DFT results

uncovered (111) face of copper, surface Cu atom (bonded to 9 Cu, and to Sn of the adsorbate; level with the adsorbate-free surface's top heavy atom; one of 2 alike) beside intact adsorbed Sn(NMe2)4, coverage 0.67 per nm²
functional: r²SCAN+rVV10
remark: partly dissociated, with a bond stretched by over 18%; at best metastable, as a reacted form is lower
shortest bond length Cu-Cu: 2.49 Å
longest bond length Cu-Cu: 2.58 Å
bond length Cu-Sn (to the adsorbate): 2.71 Å